DFT results

- BeCdSi2P4 [No. 82]: HSE06 calculated E_g 2.06 eV
- La2Mn2O3S2 [No. 139]: r²SCAN magnetic polarization (J = μ_0M) from r2SCAN 0.00 T
- Fe5Ni7 [No. 12]: r²SCAN maximum atomic magnetic moment μ_max 3.01 μB, magnetization 1.68 T, unsigned degree of spin polarisation at E_F 57 %, energy of the lowest non-ferromagnetic order relative to the ferromagnetic state 65 meV per magnetic atom
- FeAl [P4/mmm], (110) surface: r²SCAN surface energy 1.90 J/m²